Computed values

We ran MACE-MPA-0 (machine-learned potential) on ZnSiO3 (space group C2/m, no. 12) and found that its bulk modulus is 165 GPa. In the lab, ZnSiO3 (ilmenite) shows a bulk modulus of 216 GPa (K' assumed 4, static compression XRD).

When PbTiBa2O6 (space group Amm2, no. 38) (biaxial ε∥ = +1.5%, (001) plane) is calculated with LDA+U (remark: doubtful), the hole mass (harmonic mean over directions) is 0.573 m_e.

When WNbSe4 (space group P-6m2, no. 187) (using the NbWS4 cell parameters) is calculated with PBEsol, the density of states within about 0.2 eV of the Fermi level is 0.458 states/eV per atom.

When MoZrH (space group Amm2, no. 38) is calculated with LDA, the density of states within about 0.2 eV of the Fermi level is 0.578 states/eV per atom and the mean Fermi velocity is 5.286 10⁵ m/s.

We ran LAK on B2 PdMg (uniaxially strained by +1% along [001]) and found that its density of states within about 0.2 eV of the Fermi level is 0.422 states/eV per atom, its energy relative to the unstrained cell is -0.133 meV/atom and its uniaxial stress, positive in tension is -0.620 GPa.

We ran PBE+U on CrRbSe2O6 (space group P63mc, no. 186) and found that its largest spin moment on one atom is 2.940 μB.

We ran PET-OMat-S (machine-learned potential) on Ti7HfSi8 (space group Pm, no. 6) and found that its shear modulus (Hill average) is 91.88 GPa, its Young's modulus (Hill average) is 227.7 GPa, its Poisson's ratio (Hill average) is 0.239, its longitudinal speed of sound in a polycrystal is 7.303 km/s, its transverse speed of sound in a polycrystal is 4.277 km/s and its elastic Debye temperature is 569.3 K.

When Cs2Sn2Br3I3 (space group Pmmm) (+0.75% biaxial strain in the (001) plane) is calculated with PBE (remark: doubtful), the energy relative to the unstrained cell is 0.662 meV/atom.

We ran LDA on TiSnSrBaO6 (space group Pmm2, no. 25) and found that its energy of formation is -3.08 eV/atom.

We ran PBEsol on Au2RbK (space group Fm-3m, no. 225) and found that its shear modulus (Hill average) is 10.61 GPa, its Young's modulus (Hill average) is 27.49 GPa, its elastic constant C11 is 29.87 GPa, its elastic constant C12 is 18.68 GPa, its elastic constant C44 is 16.26 GPa and its Poisson's ratio (Hill average) is 0.296.

When HgZn5O6 (space group P3m1) is calculated with SevenNet-0 (machine-learned potential), the energy of formation is -1.23 eV/atom.

We ran PET-OMat-S (machine-learned potential) on an atomically thin sheet of VSSe (-1% equibiaxial in-plane strain) and found that its energy relative to the unstrained cell is 1.888 meV/atom and its mean in-plane stress, positive in tension is -0.998 N/m.